{"formula": "rearranged form of amorphous SiO2 with F", "case": "one impact of a neutral 25 eV Ar atom, incident along the normal, on a line that passes 0.81 Å from F at the top and 1.47 Å from Si 1.3 Å below the top, slab at 0 K", "xc": "r²SCAN molecular dynamics", "remark": "the total energy wasn't well conserved; one trajectory, not a mean; a learned potential made the glass", "maximum E_recoil over all O atoms of the slab [eV]": 3.64, "maximum E_recoil over all Si atoms of the slab [eV]": 3.84, "maximum E_recoil over all F atoms of the slab [eV]": 7.10}